DFT results

the gas-phase dissociation CF3SH⁻ (in loosely held pieces) → CF2SH⁻ + F, parent molecule: trifluoromethanethiol / ωB97M-V//ωB97X-D3(BJ) (remark: not checked against measurements) / ΔE of dissociation at 0 K 4.44 eV
gas-phase dissociative electron attachment e⁻ + Se(tBu)Cl → Se(tBu)⁻ + Cl / r2SCAN-D4//ωB97X-D3(BJ) (remark: not checked against measurements) / 0 K thermochemical threshold energy 0.91 eV
ZrAl (Cmcm), native Al interstitial / r²SCAN (remark: not checked against measurements) / effective defect formation energy in the stoichiometric compound at 300 °C 2.68 eV
HNMe2 adsorbed on bare C54-TiSi2(001), coverage 0.64 per nm², intact / r2SCAN+rVV10 (remark: the thin slab distorts; the surface is metastable, as it has a lower form) / surface deformation energy 0.10 eV / deformation energy of the adsorbate 0.04 eV / interaction energy of adsorbate and substrate frozen in their adsorbed geometries -1.62 eV / non-local dispersion part of the adsorption energy -0.28 eV
surface reaction SiH$_2$CH$_3$_ads → CH$_3$_ads + SiH$_2$_ads on NbSi$_2$(10$\bar{1}$2), Si termination / harmonic transition-state theory on RPBE//rev-vdW-DF2 / base-10 logarithm of the forward reaction rate constant in s⁻¹ at 200 °C 0.2 / base-10 logarithm of the forward reaction rate constant in s⁻¹ at 300 °C 2.4 / base-10 logarithm of the forward reaction rate constant in s⁻¹ at 400 °C 4.0 / log10 of the reverse rate constant in s⁻¹ at 300 °C, per site at unit coverages 2.1
NH$_3$* → NH$_2$* + H* on Mo(110) already carrying 2.7 × 10¹⁴ N(CH$_3$)$_2$/cm², 1.12 nm² cell / harmonic transition-state theory on r2SCAN+rVV10//rev-vdW-DF2 (remark: the same calculation in rev-vdW-DF2 missed its lab check on clean surfaces' barriers) / base-10 logarithm of the forward reaction rate constant in s⁻¹ at 200 °C 7.9 / base-10 logarithm of the forward reaction rate constant in s⁻¹ at 300 °C 8.7 / base-10 logarithm of the forward reaction rate constant in s⁻¹ at 400 °C 9.2 / log10 of the reverse rate constant in s⁻¹ at 300 °C, per site at unit coverages -2.0
reaction Hf(N(CH3)2)3(NH2)* → Hf(N(CH3)2)2(NH2)* + N(CH3)2* on Hf/N-terminated HfN(100) / rev-vdW-DF2 (remark: this method missed its lab check) / activation barrier relative to the adsorbed reactant 1.23 eV
2×1 reconstruction of Si(100) saturated with one H per dimer atom, compared against amorphous SiO$_2$ carrying 4.1 OH per nm², initial uptake of tetrakis(dimethylamido)molybdenum with no inhibitor, precursor at 10 Pa / transition-state theory on r2SCAN+rVV10 (no better than guessing on published processes) (remark: this method missed its lab check on sticking probabilities; first steps on ideal surfaces, not a film's selectivity; one patch of a glass that a learned potential made; the slab has a lower form; this approach missed its lab check on selectivity; uptake on H-terminated Si may be too high; uptake on SiO2 may be too high) / decadic logarithm of the rate of uptake on H-terminated Si normalised to that on SiO$_2$ (150 °C) -5.9 / decadic logarithm of the rate of uptake on H-terminated Si normalised to that on SiO$_2$ (250 °C) -5.8 / decadic logarithm of the rate of uptake on H-terminated Si normalised to that on SiO$_2$ (350 °C) -5.6